Calculated properties

V_In + H near the interface of a-HfO<sub>2</sub> on a-In<sub>2</sub>O<sub>3</sub>, 3.0 angstroms inside the In<sub>2</sub>O<sub>3</sub> (amorphous) from interface 1 | DFT-HSE06 (remark: one site in one model; includes a wider rearrangement of the stack; a broken-symmetry spin state; its depth differs with its charge; this method missed its lab check) | thermodynamic transition level ε(+3/0) relative to the valence band maximum of amorphous In<sub>2</sub>O<sub>3</sub> 1.01 eV